Calculated properties

When In₃AlGa₁₂Sr₂Ba₂ (I4mm, No. 107) is calculated with GGA-PBEsol, the energy relative to the composition-weighted average of BaSrGa₆Al₂ and BaSrGa₆In₂ in their P4mm forms is 0.398 meV per atom.